Computed values

NiSi2 thermal ALD (Ni(CH2CHCH2)Cp/purge/SiH3Cl/purge) on Si-terminated NiSi2(111) (doses: 10 Pa for 2 s then 100 Pa for 10 s, with 5 s purges) was studied in a mean-field microkinetic model on r2SCAN+rVV10//rev-vdW-DF2 (worse than guessing on published processes) (remark: this model missed its lab check; growth from the precursor alone may be false; the model has no sink for the precursor's carbon, so any that stays limits growth; some by-products' volatility is assumed; saturation is unsure, as dense layers rebuild the surface; no growth of NiSi2, with solid C favoured; that may be false, as this functional puts deposition too far uphill; not yet steady; a gap in growth may be false, as a full layer can jam in the model), where its net Ni deposition per ALD cycle at 100 °C equals 0.00 atoms/nm² and its net Si deposition per ALD cycle at 100 °C equals 0.00 atoms/nm².
thermal ALD of NiSi on Ni/Si-terminated NiSi(111) from Ni(iPr-amd)2, then SiH3Cl (doses: 10 Pa for 2 s then 100 Pa for 10 s, with 5 s purges, iPr-amd: N,N'-diisopropylacetamidinate) was studied in a mean-field microkinetic model on r2SCAN+rVV10//rev-vdW-DF2 (worse than guessing on published processes) (remark: this model missed its lab check; growth from the precursor alone may be false; the precursor already loosens a ligand as it lands; the model has no sink for the precursor's carbon, so any that stays limits growth; some by-products' volatility is assumed; no growth of NiSi, with solid SiC favoured; that may be false, as this functional puts deposition too far uphill; not yet steady), where its net Ni deposition per ALD cycle at 100 °C equals 0.00 atoms/nm² and its net Si deposition per ALD cycle at 100 °C equals 0.0056 atoms/nm².